rev-vdW-DF2//r2SCAN+rVV10 gives the etch step (*N)3SiF + H2O(g) → (*N)2SiF(OH) + *NH (H2O breaking the Si-N back bond) on amorphous Si₃N₄ substrate covered with NH₂ at 4.3 per nm² and NH at 4.3 per nm² (at the Si that starts bonded to F at 1.61, N at 1.74, N at 1.74 and N at 1.75 Å, whose 1.74 Å bond breaks, 1.16 nm² cell) (remark: not checked against measurements; its edge-sharing tetrahedra may be unusually reactive; one patch of a glass that a learned potential made; one site of one small amorphous model; the surface is metastable, as it has a lower form) a product energy minus the sum of the isolated reactant energies of -0.63 eV.
rev-vdW-DF2 gives cyclo[CCHCHCHCH] adsorbed on Si-terminated C54-TiSi2(111) precovered with 8.8 Si per nm² (1.36 nm² cell) (remark: this method missed its lab check on clean surfaces) a formation energy relative to CH₄(g) and H₂(g) of 5.92 eV.
ωB97M-V//r2SCAN+rVV10 gives the reaction O-H* + APTES → O-Si(OEt)2(C3H8N)* + EtOH (APTES = (3-aminopropyl)triethoxysilane) on amorphous SiO₂ with 4.1 OH/nm² (1.45 nm² cell) (remark: r2SCAN+rVV10 missed its lab check on barriers; a lower path may exist; one patch of a glass that a learned potential made; the slab has a lower form) an activation barrier from the adsorbed state of 1.17 eV and a transition-state level, with the zero of energy at the separated reactants of -0.60 eV.
r2SCAN-D4/SMD//B3LYP-D4 gives the aqueous cleavage of the Ta-N bond of TaO(OH)2-NHTaO(OH)2 (a cluster model of the oxidised surface of a nitride of Ta) by H2O2 (keeping its O-O bond) (3 further explicit waters, etchant at 1 mol/L, a path on which the metal first binds the new group) (remark: this method missed its lab check; no saddle was found, so a constrained structure stands in for it; includes the metal's uptake of water; the metal may hold too few waters; forms with a further bridge, which can be much lower, were left out) a Gibbs free energy of TS3 (Ta-N bond cleavage) relative to the separated reactants at 25 °C of -75.0 kJ mol⁻¹.
r2SCAN meta-GGA gives 4H-SiC (P63mc) doped with 3.8×10²⁰ cm⁻³ Sb (0.781% of the Si sublattice) (periodic array of neutral dopants, site beside 4 C (hexagonal), at the undoped r2SCAN lattice, site symmetry 3m) (remark: not checked against measurements; another form is close in energy, and other methods may prefer it) an average bond length around Sb of 2.064 Å, a length of the shortest bond to antimony of 2.062 Å, a d_max(Sb–NN) of 2.070 Å, a distance of Sb from the ideal lattice position of 0.00 Å, an average first-nearest-neighbor (1NN) distance at the host site prior to substitution of 1.888 Å and a mean Δa/a0 (free cell) of 0.119 %.
CCSD(T)//ωB97X-D3(BJ) gives the gas-phase oxidative addition RhCp + HI → RhHCpI (remark: the same calculation in ωB97M-V missed its lab check on activation energies; its basis overbinds saddles with such heavy atoms, so the barrier is probably too low) an enthalpy of activation at 298 K (triplet pathway, from separated reactants) of -78.5 kJ mol⁻¹.
RPBE ΔSCF on r2SCAN+rVV10 geometries predicts that a Cl atom (bonded to 3 Co of the surface) of reacted SiMe3Cl (split into C2H6Si (on Co), CH3 (on Co) and Cl (on Co)) on clean Co(0001) (coverage 1.19 per nm²) (remark: not checked against measurements; other products may be lower) has a core-level Cl 2p3/2 binding-energy shift (relative to Cl bonded to Si in gaseous SiMe3Cl, after adding the adsorbate-free surface's work function) of -1.73 eV.
LAK ΔSCF on r2SCAN geometries gives an O atom (neighbours Zn at 2.18 Å (which has 5 O), In at 2.18 Å (5 O), In at 2.19 Å (6 O), In at 2.41 Å (5 O); 3.36 Å from the defect) at an O vacancy holding one H (charge -1; as H on metal; the missing O was bonded to 3 In and 1 Ga; nearest metals Ga at 1.4 Å, In at 2.0 Å, In at 2.5 Å, In at 3.6 Å and Ga at 3.9 Å) in amorphous In-Ga-Zn oxide (In:Ga:Zn = 3:1:1) (remark: not checked against measurements; a learned potential made the glass; metals trap two of the electrons, and in HSE06 such forms are almost never as stable as charge +1; without the cell's charged background, about 0.2 eV higher per unit of positive charge) an O 1s binding energy relative to the average for oxygen in the defect-free film of -0.33 eV.
scalar-relativistic LDA predicts that an isolated pair of neutral K and Re atoms (lowest electronic state found, relative to the separate atoms) (remark: not checked against measurements; lacks spin-orbit coupling, which matters here) has a pair potential V(r) at r = 1.6 Å of 9.502 eV, a pair potential V(r) at r = 1.8 Å of 3.585 eV, a pair potential V(r) at r = 2 Å of 1.545 eV, a pair potential V(r) at r = 2.2 Å of 0.407 eV, a pair potential V(r) at r = 2.4 Å of -0.267 eV and a pair potential V(r) at r = 2.6 Å of -0.644 eV.
TASK on r2SCAN geometries predicts that the two-layer Shockley-type stacking fault with the Zhdanov sequence (6,2) on (0001) in hexagonal SiC (P6₃mc, hexagonal) (4H polytype, Zhdanov numbers counted towards the Si face, under 3% tensile strain along the plane's normal, counting the work against that constant stress, repeated every 52 Å) (remark: not checked against measurements) has a calculated bandgap narrowing of 0.605 eV, a valence band maximum relative to that of the perfect crystal of 0.032 eV and a conduction band offset relative to the perfect crystal (positive upward) of -0.573 eV.
r2SCAN+rVV10 predicts that a vacuum-separated Hf₀.₅Zr₀.₅O₂ (010) slab containing 5 cation planes and constructed from the non-centrosymmetric orthorhombic structure (space group Pca2_1) (polar axis c, Hf and Zr in alternate planes, bare) (remark: not checked against measurements; the k-mesh can miss a band edge) has an ionisation energy on the higher-vacuum-level side of 7.46 eV, an ionization energy of the surface with the lower vacuum level of 7.15 eV, an electron affinity of the surface with the higher vacuum level of 3.53 eV, an electron affinity χ at the face with the lower vacuum level of 3.22 eV and a calculated energy band gap (counting any surface states) of 3.92 eV.
LC-ωPBE-D3(BJ)/SMD//B3LYP-D4 with no outer waters gives the reaction of the [Ag(H₂O)₅]⁺ cation with the C₂O₄²⁻ dianion in water to produce [Ag(C₂O₄)(H₂O)₂]⁻ plus 3 H₂O (ligand, in any protonation state: oxalate) (remark: the same calculation in ωB97M-V/SMD missed its lab check; the method's mean absolute error on like measurements is 8.8 log units; a structure keeps a stray imaginary mode) a decadic logarithm of the complexation constant at 25 °C of 8.4.
PBE0-D3(BJ)/SMD//B3LYP-D4 with no outer waters predicts that the aqueous conversion of [CrO2F2] (tetrahedral, singlet) to [CrO2F2(H2O)] (square pyramidal, singlet) (balanced by liquid water) (remark: not checked against measurements) has a ΔG°(25 °C) of 18.4 kJ mol⁻¹.
PBE0-D3(BJ) gives the gas-phase reaction CuH → Cu + H an interatomic distance from copper to the hydrogen atom of the leaving ligand in the reactant of 1.461 Å, an overall Wiberg-Mayer bond order between the leaving ligand and the rest of the complex of 0.94, a relaxed bond force constant k_relaxed for the bond that dissociates of 223 N/m, a sum of Bader atomic charges over the leaving ligand in the reactant of -0.21 e and an electronic dissociation energy to unrelaxed fragments of 261 kJ mol⁻¹.
r2SCAN+rVV10//rev-vdW-DF2 gives SiF₄ on the Ni/Si-terminated (111) surface of NiSi (remark: the same calculation in rev-vdW-DF2 missed its lab check on binding energies) an adsorption free energy in the harmonic approximation at 200 °C and 10 Pa of 0.80 eV, an adsorption free energy in the harmonic approximation at 300 °C and 10 Pa of 1.01 eV and an adsorption free energy in the harmonic approximation at 400 °C and 10 Pa of 1.22 eV.
r2SCAN+rVV10 predicts that the reaction TiCl4 → TiCl3* + Cl* at a full inhibitor layer of acetylacetone (enol) (bound by Hacac → C5H7O2* + ½ H2; 3.4 per nm²) on bare TiN(100) (1.78 nm² cell) (remark: not checked against measurements; the adsorbed precursor is ionized, so this holds only at about one per cell) has an activation barrier from the adsorbed state of 1.37 eV.